## Au4 In5 Pd2 Sn3 (P1, No. 1)
PBEsol results
remark: doubtful: the cell and its end members may not have kept one structure
mixing enthalpy with respect to C2/m PdAu2Sn4 and C2/m PdAu2In4: 2.449 meV atom⁻¹